Computed values

We ran transition-state theory on r²SCAN+rVV10 on HfCl4 adsorbed on a full inhibitor layer of benzotriazole (bound by benzotriazole → C6H4N3* + ½ H2; 4.7 per nm²) on clean (111) surface of copper (1.48 nm² cell, gas at 10 Pa) (remark: not checked against measurements; with estimated vibrations) and found that its log10 of the equilibrium fractional coverage by the intact molecule, ignoring reactions (250 °C) is -10.2.
When antimony substituting for gallium (SbGa) in wurtzite GaN (net spin 1 μB at charge +1 and 0 μB at charge 0) is calculated with HISS (remark: this method missed its lab check), the transition level above valence band (+1/0) is 3.13 eV and the transition level below conduction band (+1/0) is 0.93 eV.
When an arsenic interstitial defect (As_i) in zinc-blende GaP (in the growth that favours it most, with chemical potentials relative to the elements of 0 eV for As) is calculated with r²SCAN with HSE06 band edges (remark: a lower state may be missing; the guest may have taken a host atom's site; not checked against measurements), the formation energy with Fermi level at valence band top (charge +2) is 3.32 eV and the formation energy with Fermi level at valence band top (charge +1) is 3.44 eV.
We ran transition-state theory on ωB97M-V//r²SCAN+rVV10 on the reaction SiH2(g) + H* → SiH3* (insertion in a surface bond) at a surface Si atom on H-passivated 4H-SiC(11-20) (1.07 nm² cell) (remark: not checked against measurements) and found that its log10 of the rate constant of crossing the barrier in s⁻¹ (from the adsorbed state, 1100 °C) is 12.1, its log10 of the rate constant of crossing the barrier in s⁻¹ (from the adsorbed state, 1350 °C) is 12.2 and its log10 of the rate constant of crossing the barrier in s⁻¹ (from the adsorbed state, 1600 °C) is 12.3.
We ran ωB97M-V//ωB97X-D3(BJ) on dissociative electron capture by NbF4(NCO) in the gas phase giving NbF4 + NCO⁻ (remark: not checked against measurements) and found that its thermochemical threshold energy at 0 K is 0.25 eV.
When gaseous TaF4(SMe) (name: tetrafluoro(methanethiolato)tantalum) is calculated with binary-encounter-Bethe (BEB) theory on Hartree-Fock orbitals with an ωB97M-V threshold (remark: not checked against measurements; Hartree-Fock's electronic state may differ from DFT's), the peak total electron-impact ionization cross section is 12.5 Å² and the electron energy at the peak of the ionization cross section is 96 eV.
We ran DD-PBE0 on HSE06 geometries on a vacancy of O next to a vacancy of Si in alpha-quartz SiO2 (P3221) (charge -1, spin 1/2, about C1 symmetry, nucleus: O with 1 Si at 1.60 Å, 2.43 Å from the atom with the most spin) and found that its isotropic ¹⁷O hyperfine coupling a is -95.7 MHz, its axial ¹⁷O hyperfine coupling b (A∥ = a + 2b) is -73.8 MHz, its quadrupole coupling eQVzz/h of ¹⁷O is -7.66 MHz and its net spin on the atom (in its Voronoi cell) is 0.469 electrons.
We ran r²SCAN-D4//PBE0-D3(BJ) on the gas-phase reaction [ZnClBr]2 → 2 ZnClBr (remark: not checked against measurements) and found that its dissociation enthalpy at 298 K is 92.1 kJ/mol.
We ran LDA on r²SCAN+rVV10 geometries on lanthanum replacing hafnium paired with a vacancy of oxygen at the 180-degree domain wall on (010) in polar orthorhombic (Pca21) Hf0.5Zr0.5O2 (with the tetragonal pattern kept and the polar layers in register, cations ordered in planes that alternate along c, charge +1, defect at (0, 0, 0) and (0.25, -0.25, -0.25) of the non-polar parent's cell, 3-fold O site, one defect per 53 Å² of wall, wall moving with oxygen staying in its cation tetrahedron) (remark: not checked against measurements) and found that its barrier for the same area of wall without the defect is 0.080 eV.
We ran harmonic transition-state theory on optB88-vdW//rev-vdW-DF2 on the reaction CH2CHCH2NC* → CH2CHCHNC* + H* on Ni-terminated δ-Ni2Si(100) (axes b < a < c) (remark: the same calculation in rev-vdW-DF2 missed its lab check on barriers) and found that its log10 of the forward rate constant in s⁻¹ (200 °C) is 3.9, its log10 of the forward rate constant in s⁻¹ (300 °C) is 5.4, its log10 of the forward rate constant in s⁻¹ (400 °C) is 6.6 and its log10 of the backward rate constant in s⁻¹ (300 °C, per site at unit coverages) is 7.6.
When polar o-Hf0.5Zr0.5O2 with 6.25% of the cations replaced by Ce ((001) film at -3% biaxial strain, one quasi-random Hf15Zr15Ce2O64 cell) is calculated with r²SCAN+rVV10, the volume per cation site is 32.67 Å³, the mean polar displacement of the anions from their fluorite sites is 0.300 Å and the mean in-plane stress (positive if tensile) is -15.1 GPa.
When an O atom (bonded to 2 Ga and 2 Zn at 1.87 to 2.09 Å) in amorphous Ga-Zn mixed oxide with a molar Ga-to-Zn ratio of 2:1 (defect-free, quenched sample 2) is calculated with r²SCAN with semicore states (remark: such values missed their lab check; a learned potential made the glass), the quadrupole coupling C_Q of ¹⁷O is 3.50 MHz.
When the reaction Si-O + H2O → Si-OH + H-O of one molecule with one Si-O bond in organosilicate glass (SiCOH) with 25% of the bridging O atoms replaced by CH2 (Si32C16O48H32 supercell) (lowest found in a search over such bonds) is calculated with rev-vdW-DF2 on r²SCAN+rVV10 geometries (remark: barely checked against measurements; the glass is a bond-switching model; probably about 0.2 eV too low, to judge by coupled cluster on molecules), the transition-state energy (relative to the free gas and the empty glass) is 0.76 eV.
We ran r²SCAN+rVV10 on the reaction Hf(NMe2)4 → C8H23HfN4* + H* (by C-H scission; Hf(NMe2)4 = tetrakis(dimethylamido)hafnium) at a full inhibitor layer of HCOOH (bound by HCOOH → CHO2* + ½ H2; 7.4 per nm²), less one molecule per cell, on bare W(110) (1.48 nm² cell) and found that its reacting C-H distance at the transition state is 1.97 Å, its reacting H-W distance at the transition state is 1.82 Å and its reacting C-W distance at the transition state is 3.11 Å.
We ran r²SCAN+rVV10 on polar orthorhombic (Pca21) ZrO2 ((111) film at -3% biaxial strain, uniform polarization reversal with oxygen crossing the cation planes, through Pbcm) and found that its mean travel of the anions relative to the cations is 0.638 Å and its effective charge of an anion over its travel is -2.02 e.
When the reaction aniline → C6H6N* + H* (by C-H scission, on the surface's metal atoms) on bare tetragonal W2N(001), of the β-Mo2N type (1.46 nm² cell) is calculated with rev-vdW-DF2//r²SCAN+rVV10 (remark: r2SCAN+rVV10 missed its lab check on barriers; its electronic state is in doubt; the slab has a lower form), the activation barrier (from the adsorbed state) is 0.57 eV and the transition-state energy (relative to the separated reactants) is -2.48 eV.
When the reaction of adsorbed IrCl(CO)3 with adsorbed SiH3 to give adsorbed Ir(CO)3 and SiH3Cl on silicon-terminated IrSi(011) (lattice constants b < a < c) is calculated with rev-vdW-DF2 (remark: this method puts whole depositions too far uphill), the reaction energy (each species adsorbed separately) is 0.76 eV.
When the gas-phase reaction Zr(N(CH3)2)4 + Si(OH)(NH2)3 → Zr(OSi(NH2)3)(N(CH3)2)3 + HN(CH3)2 (second reactant: a molecular model of a silanol on nitride; surface modeled: silicon nitride) is calculated with collision theory for hard spheres 5 Å across (remark: not checked against measurements; no saddle was found, and the real rate may be far lower; a second search found a slower path, over a saddle), the log10 of an upper bound on the rate constant in cm³ molecule⁻¹ s⁻¹ (100 °C, high-pressure limit) is -9.6, the log10 of an upper bound on the rate constant in cm³ molecule⁻¹ s⁻¹ (200 °C, high-pressure limit) is -9.5, the log10 of an upper bound on the rate constant in cm³ molecule⁻¹ s⁻¹ (300 °C, high-pressure limit) is -9.5 and the log10 of an upper bound on the rate constant in cm³ molecule⁻¹ s⁻¹ (400 °C, high-pressure limit) is -9.4.
When interstitial H in amorphous In-Ga-Zn-O with an In:Ga:Zn atomic ratio of 1:3:6 (32 sampled sites that can trap electrons, Fermi level at the conduction band minimum) is calculated with HSE (remark: a learned potential made the glass), the share of sites whose stable charge is +1 is 97 % and the share of sites whose stable charge is -1 is 3 %.
When gas-phase ligand exchange between VOCl3 and Si2H6 to form VH(O)Cl2 and SiH3SiH2Cl is calculated with ωB97M-V//ωB97X-D3(BJ) (remark: not checked against measurements), the activation enthalpy at 298 K (from separated reactants, singlet path) is 95.2 kJ/mol.
We ran TASK on N on Si's site near the interface of HfO2/SiO2 on Si0.75Ge0.25(001) strained to Si (2.7 Å into the Si0.75Ge0.25 from interface 1, the upper (001) face of Si0.75Ge0.25 against SiO2) (remark: one site in one model; the same calculation in HSE06 missed its lab check) and found that its transition level above valence band of Si0.75Ge0.25 (0/-1) is 0.45 eV.
We ran r²SCAN on Ag at an Ru site in a-Ru80P20 (mean over sites) (remark: not checked against measurements; a learned potential made the glass) and found that its substitution energy (against bulk Ag and bulk Ru) is 1.21 eV.
When the etch step CH3Cl(g) → CH3 (on 1 N) + Cl (on 1 Si), with the surface's N-Si parted (CH3Cl breaking its C-Cl bond) on adsorbate-free β-Si3N4(10-10) (1.32 nm² cell) is calculated with r²SCAN+rVV10 (remark: not checked against measurements), the activation barrier (from the adsorbed state) is 0.55 eV, the transition-state energy (relative to the separated reactants) is -0.68 eV and the reverse barrier is 3.59 eV.
When a C atom (in CO; bonded to O, and to 3 Rh of the surface; one of 2 alike) of reacted dicobalt hexacarbonyl tert-butylacetylene (split into C10H10Co2O4 (on Rh) and 2 × CO (on Rh)) on pristine rhodium (111) substrate (coverage 1.01 per nm²) is calculated with r²SCAN on r²SCAN+rVV10 geometries (remark: other products may be lower), the Bader charge of C (ground state) is 0.80 e, the Bader charge of C (with the core hole, counting its charge) is 0.09 e and the adsorbate's gain of Bader electrons with the core hole (which overstates the charge transfer) is 1.18.
We ran RPBE on the jump of one matrix rhodium atom into an adjacent vacant rhodium site in cubic RhAl (Pm-3m, cubic) (2.98 Å jump with fractional vector 1, 0, 0) (remark: not checked against measurements) and found that its energy barrier is 3.14 eV.
We ran r²SCAN+rVV10 on r²SCAN geometries on an added sodium atom in amorphous SiO2 of normal density made by bond switching (Fermi level at mid-gap) (remark: not checked against measurements; the glass is a bond-switching model) and found that its most stable charge state is 1 e.
When a single Mn adatom on monolayer MoS2 is calculated with r²SCAN+rVV10 (remark: functionals disagree on its spin), the distance to the nearest S atom (at its lowest site) is 2.48 Å, the height above the clean surface's outermost atom (at its lowest site) is 1.66 Å, the Bader charge (at its lowest site) is 0.77 e and the magnitude of its Hirshfeld spin moment (at its lowest site) is 5.22 μB.
When the decomposition of chemisorbed or physisorbed AlClI2 to surface-bound AlClI and I on Al/Ir-terminated IrAl(110) is calculated with harmonic transition-state theory on optB88-vdW//rev-vdW-DF2 (remark: the same calculation in rev-vdW-DF2 missed its lab check on barriers), the log10 of the forward rate constant in s⁻¹ (200 °C) is 11.9, the log10 of the forward rate constant in s⁻¹ (300 °C) is 11.9, the log10 of the forward rate constant in s⁻¹ (400 °C) is 12.0, the log10 of the backward rate constant in s⁻¹ (300 °C, per site at unit coverages) is 12.1 and the log10 of the reaction probability per collision from the gas (300 °C) is 0.0.
When CaZrO3 perovskite ((110) film at +2% biaxial strain, space group Pnma, pseudocubic axes a ≤ b) is calculated with GGA-PBEsol (remark: not checked against measurements), the lattice constant a is 3.982 Å, the lattice constant b is 3.982 Å, the lattice constant c is 4.071 Å, the volume per formula unit is 64.50 Å³, the mean bond angle at the anions that join octahedra is 145.2 degrees and the largest deviation of a cell angle from 90° is 2.6 degrees.
When Al(111) with one top-layer Al atom replaced by Sb is calculated with rev-vdW-DF2, the height of Sb above the clean surface's top atoms is 0.67 Å, the displacement of Sb from the lattice site is 0.67 Å, the distance from Sb to the nearest Al is 2.98 Å, the Bader charge of Sb is -0.71 e and the largest displacement of a host atom is 0.08 Å.
When the aqueous oxidation of the Si-Si bond of SiH-Si across the dimer of a nine-atom cage cut from Si(100) and capped with H (a cluster model of silicon) by H2O2 (3 further explicit waters, etchant at 1 mol/L, an alternative to the lowest path found, one-step oxidation) is calculated with LC-ωPBE-D3(BJ)/SMD//B3LYP-D4 (remark: this method missed its lab check), the Gibbs energy barrier at 25 °C (largest rise from the reactants or any minimum reached first) is 154.3 kJ/mol.
We ran r²SCAN on GaAs (F-43m) (in tension along [211], other stresses relaxed) and found that its volume change (at 15% tensile strain) is 9.4 %, its volume change (at 17.5% tensile strain) is 11.3 %, its volume change (at 20% tensile strain) is 13.1 % and its volume change (at 22.5% tensile strain) is 15.9 %.